Computed values

formula, space group, system, theory, remark, result, experiment
InAlO3, Cm, "-3% biaxial strain in the (001) plane, other dimensions held", PBE0@PBE, -, computed electronic band gap 4.34 eV, -
Fe2GeS4, Fd-3m, +1.6% (001) biaxial strain, DFT-PBEsol, -, mass density 4.586 g/cc; mean distance to the closest neighbouring atom 2.266 angstrom; shortest S–neighbor distance in the first coordination shell 2.243 angstrom; first-shell S bond distance (max.) 2.404 angstrom; perpendicular strain ε⊥ along the (001) normal -1.522 %, -
ordered GaSe0.5S0.5, -, "isolated sheet, biaxial in-plane strain ε = +1%", PBE+SOC, doubtful, harmonic mean of the directional hole effective masses 2.418 m_0, -
CoCuAl, Pm, at 2.5 GPa, DFT-PBE, -, lattice parameter a 4.732 angstrom; lattice parameter b 4.877 angstrom; c 6.387 angstrom; mass density 6.806 g/cc; mean distance to the closest neighbouring atom 2.387 angstrom, -
spinel Y2CdS4, Fd-3m, "+1% biaxial strain in the (001) plane, other dimensions held", DFT (LDA), -, harmonic mean of the directional hole effective masses 0.464 m_0; strain energy 2.397 meV per atom; mean biaxial stress (tension positive) 1.579 GPa, -
Sc2TaNbSe6, R3, +2% (0001) biaxial strain, DFT-PBE, -, lattice parameter a 6.447 angstrom; c 19.27 angstrom; mass density 6.016 g/cc; mean distance to the closest neighbouring atom 2.666 angstrom; shortest Ta–neighbor distance in the first coordination shell 2.654 angstrom; first-shell Ta bond distance (max.) 2.658 angstrom, -
VMn2Si, Fm-3m, -, DFT-PBEsol, -, net magnetization 0.19 Bohr magnetons per atom, -
HfSi3O8, C2, under 9 GPa pressure, DFT-PBE, doubtful, harmonic mean of the directional hole effective masses 1.517 m_0, -
Y2InN3, Immm, -, DFT-PBEsol, -, V/N 13.8 Å³ per atom, -
B2NP, P-6m2, -, rev-vdW-DF2, -, V/N 12.2 Å³ per atom, -
TaW3S7Se, P3m1, -, DFT (LDA), -, density of states within about 0.4 eV of the Fermi energy 0.176 states/eV per atom, -
TiMo2NiGe8, Pm, -3% (010) biaxial strain, SevenNet-l3i5 (machine-learned potential), -, strain energy 10.14 meV per atom; mean biaxial stress (tension positive) -3.229 GPa, -
anatase TiO2, I41/amd, +0.75% biaxial strain in the (001) plane, DFT (LDA), -, computed electronic band gap 1.89 eV, "unstrained TiO2 (anatase, I41/amd): band gap 3.2 eV"
W3ZrS4Se4, P-6m2, +2.4% (0001) biaxial strain, GFN1-xTB (tight binding), doubtful: it relaxed to a cell whose proportions differ from the given one's by over 8%, strain energy 12.19 meV per atom; mean biaxial stress (tension positive) 4.261 GPa, -
Mg6S4TeSe, R3, -, MACE-MPA-0 (machine-learned potential), without LO-TO splitting, ω_max(Γ) 326 1/cm, -
SnGe3S2Se2, Pm, -, rev-vdW-DF2, -, shortest Ge–neighbor distance in the first coordination shell 2.409 angstrom; first-shell Ge bond distance (max.) 2.645 angstrom, -
H2FeO2, -, isolated sheet, DFT-PBEsol, -, wavenumber of the lowest-lying optical phonon at the Brillouin zone centre (negative if imaginary) 231.9 1/cm, -
La2PbTiO6, R-3, -, DFT-PBE, doubtful, average electron effective mass 1.08 m_0, -
Ca2Mn2SbAs2, C2/m, -, DFT-PBE, -, net magnetization 0.00 Bohr magnetons per atom, -
8H-SiC, -, +3% (0001) biaxial strain, DFT-PBEsol, -, wavenumber of the lowest-lying optical phonon at the Brillouin zone centre (negative if imaginary) 109.3 1/cm; average electronic part of the relative permittivity 7.336, "unstrained SiC (zincblende, F-43m): electronic permittivity 6.48"
Be2LuN2Cl, P-6m2, -, mBJ, doubtful, harmonic mean of the directional hole effective masses 1.169 m_0, -
ordered Ge0.375Si0.625, P3m1, -1% (0001) biaxial strain, DFT-PBEsol, -, V/N 20.7 Å³ per atom, -
InGaPAs, Cm, -2.25% (001) biaxial strain, TASK, -, computed electronic band gap 1.26 eV, -
Sc2Fe17C3, R-3m, -, DFT-PBE, -, net magnetization 1.48 Bohr magnetons per atom, -